Computed values

compound & symmetry & system & theory & theoretical E$_{gap}$ [eV] \\
\hline
NaAg$_3$ZrSe$_4$ & No. 215 & -1% (111) biaxial strain & TASK & 2.54 \\